We ran HSE06 on r²SCAN+rVV10 geometries on polar orthorhombic Pca2₁ HfO₂ with an O vacancy at the 180° domain wall on (010) (with the tetragonal pattern kept and the polar layers in register, at -1% biaxial strain across the polar axis, charge 0, defect at (0.25, 0.75, 0.25) of the non-polar parent's cell, 3-fold O site, one defect per 53 Å² of wall) (remark: not checked against measurements) and found that its defect–wall interaction energy, with attraction counted as positive is 0.073 eV and its magnitude of the defect energy difference between the two domains is 0.001 eV.